First-principles data

KLuMn2F8 (space group I422) | PBE+U | heat of formation -3.46 eV/atom